Calculated properties

Crystal; Space group; Case; Method; Remark; Result
Ni5Mn; -; film, in (10-10) orientation,, approximately 7 Å in thickness, {11-20}-oriented in the parent hexagonal frame, platinum in place of the outermost nickel; vdW-DF-cx; -; "near-Fermi-level density of states (DOS, window half-width ≈ 0.2 eV) 1.598 states/eV per atom; spin polarization near E_F -16.86 %; largest local spin magnetic moment μ_spin 3.168 μ_B"
tetragonal MoNb4 (110) surface; I4/m; t_film = 5.1 Å; HSE06; -; near-Fermi-level density of states (DOS, window half-width ≈ 0.2 eV) 1.010 states/eV per atom
rhombohedral V2CS (11-20) surface; R-3m; t_film = 4.6 Å; PBEsol; -; near-Fermi-level density of states (DOS, window half-width ≈ 0.2 eV) 0.783 states/eV per atom
monoclinic IrK2Cl2Br4 (110) surface; C2/m; t_film = 11.5 Å; WC; -; "near-Fermi-level density of states (DOS, window half-width ≈ 0.2 eV) 0.715 states/eV per atom; spin polarization near E_F -71.98 %; largest local spin magnetic moment μ_spin 0.480 μ_B"
orthorhombic Pb2U; Cmmm; -; LDA; -; "near-Fermi-level density of states (DOS, window half-width ≈ 0.2 eV) 2.366 states/eV per atom; spin polarization near E_F 69.30 %; largest local spin magnetic moment μ_spin 2.344 μ_B"
tetragonal ScLa4 (110) surface; I4/mmm; t_film = 10.2 Å; r2SCAN; -; near-Fermi-level density of states (DOS, window half-width ≈ 0.2 eV) 1.699 states/eV per atom
tetragonal Cu2Pt3Mo (101) surface; P4/mmm; t_film = 5.3 Å; HSE06; -; near-Fermi-level density of states (DOS, window half-width ≈ 0.2 eV) 0.444 states/eV per atom
monoclinic Ni2PtFe6 (001) surface; C2/m; t_film = 10.5 Å; PBEsol; -; "near-Fermi-level density of states (DOS, window half-width ≈ 0.2 eV) 1.065 states/eV per atom; spin polarization near E_F -42.17 %; largest local spin magnetic moment μ_spin 2.907 μ_B"
V2Pd3; I4/mmm; -; HISS; -; near-Fermi-level density of states (DOS, window half-width ≈ 0.2 eV) 0.540 states/eV per atom
LaHfRh2; P4/mmm; (110) surface, 9.2 Å film; PBEsol; -; near-Fermi-level density of states (DOS, window half-width ≈ 0.2 eV) 0.653 states/eV per atom
monoclinic MoNbSe2Te2; Cm; 2D sheet, layer number N = 1; r2SCAN+rVV10; -; near-Fermi-level density of states (DOS, window half-width ≈ 0.2 eV) 0.643 states/eV per atom
SrScAs; P4/nmm; -; r2SCAN+D3(BJ)-ATM; -; near-Fermi-level density of states (DOS, window half-width ≈ 0.2 eV) 0.655 states/eV per atom
BaNi2Ge; P63/mmc; (10-10) surface, 7.1 Å film; r2SCAN; doubtful; near-Fermi-level density of states (DOS, window half-width ≈ 0.2 eV) 0.690 states/eV per atom
tetragonal Pt4RhTa5 (101) surface; P4/mmm; t_film = 11.1 Å; PBEsol; -; near-Fermi-level density of states (DOS, window half-width ≈ 0.2 eV) 0.957 states/eV per atom
TaWMo2; -; (010) film, about 9 Å thick (on the ordered crystal's own axes), with Ru for the outermost Mo; HSE06; -; near-Fermi-level density of states (DOS, window half-width ≈ 0.2 eV) 0.711 states/eV per atom
orthorhombic Mo4WNb (010) surface; Cmm2; t_film = 4.5 Å; HSE06; -; near-Fermi-level density of states (DOS, window half-width ≈ 0.2 eV) 0.701 states/eV per atom
cubic RhYSb; F-43m; -; AM05; -; "near-Fermi-level density of states (DOS, window half-width ≈ 0.2 eV) 1.049 states/eV per atom; Fermi velocity averaged over the Fermi surface 3.263 10⁵ m/s"
hexagonal SnAuU (11-20) surface; P63/mmc; t_film = 10.0 Å; r2SCAN; -; "near-Fermi-level density of states (DOS, window half-width ≈ 0.2 eV) 0.781 states/eV per atom; spin polarization near E_F 51.08 %; largest local spin magnetic moment μ_spin 2.743 μ_B"
MgCaBa6; -; film, in (100) orientation,, ~10 Å thick ({110} of the parent tetragonal lattice), outermost Ca replaced by Eu; r2SCAN; doubtful: the cell isn't fully relaxed; "near-Fermi-level density of states (DOS, window half-width ≈ 0.2 eV) 0.995 states/eV per atom; spin polarization near E_F 3.68 %; largest local spin magnetic moment μ_spin 7.474 μ_B"
monoclinic Ni4MnGe (100) surface; C2/m; t_film = 15.0 Å; r2SCAN+rVV10; -; "near-Fermi-level density of states (DOS, window half-width ≈ 0.2 eV) 0.715 states/eV per atom; spin polarization near E_F -34.26 %; largest local spin magnetic moment μ_spin 3.597 μ_B"
Sc2Y3; -; film, in (001) orientation,, approximately 8 Å in thickness, {11-21}-oriented in the parent hexagonal frame, lanthanum in place of the outermost scandium; HSE12s; -; near-Fermi-level density of states (DOS, window half-width ≈ 0.2 eV) 1.319 states/eV per atom
trigonal Ga6Hf10C (10-11) surface; P-31m; t_film = 8.7 Å; r2SCAN+SOC; -; near-Fermi-level density of states (DOS, window half-width ≈ 0.2 eV) 0.835 states/eV per atom
tetragonal Ni2Rh4Ti2B (101) surface; I4/mmm; t_film = 13.2 Å; r2SCAN; -; near-Fermi-level density of states (DOS, window half-width ≈ 0.2 eV) 0.838 states/eV per atom
WIr2In; P4/mmm; (110) surface, 4.0 Å film; PBEsol; -; near-Fermi-level density of states (DOS, window half-width ≈ 0.2 eV) 0.889 states/eV per atom
tetragonal Rh2Ru (001) surface; I4/mmm; t_film = 22.7 Å; LDA; -; near-Fermi-level density of states (DOS, window half-width ≈ 0.2 eV) 1.073 states/eV per atom
trigonal Mo3W4Nb2 (0001) surface; P-3m1; t_film = 8.2 Å; LDA; -; near-Fermi-level density of states (DOS, window half-width ≈ 0.2 eV) 0.879 states/eV per atom
tetragonal VW2Ta2C5 (110) surface; I4/mmm; t_film = 6.5 Å; HSE06; -; near-Fermi-level density of states (DOS, window half-width ≈ 0.2 eV) 0.378 states/eV per atom
orthorhombic Hf3MgN (110) surface; Cmcm; t_film = 9.4 Å; r2SCAN; -; near-Fermi-level density of states (DOS, window half-width ≈ 0.2 eV) 0.812 states/eV per atom
hexagonal ZnAuTi4C2; P-6m2; -; PBEsol; -; "near-Fermi-level density of states (DOS, window half-width ≈ 0.2 eV) 0.722 states/eV per atom; polycrystalline shear modulus in the Voigt-Reuss-Hill approximation 74.24 GPa; Young's modulus (Voigt–Reuss–Hill average) 191.4 GPa; second-order elastic constant C11 275.7 GPa; second-order elastic constant C12 117.1 GPa; second-order elastic constant C13 78.35 GPa"
rhombohedral Ti2CAs (11-20) surface; R-3m; t_film = 4.8 Å; PBEsol; -; near-Fermi-level density of states (DOS, window half-width ≈ 0.2 eV) 0.589 states/eV per atom
tetragonal MoTa3 (100) surface; I4/mmm; t_film = 4.6 Å; r2SCAN; -; near-Fermi-level density of states (DOS, window half-width ≈ 0.2 eV) 1.326 states/eV per atom
In2Te; C2/m; (001) surface, 12.4 Å film; r2SCAN; -; near-Fermi-level density of states (DOS, window half-width ≈ 0.2 eV) 0.211 states/eV per atom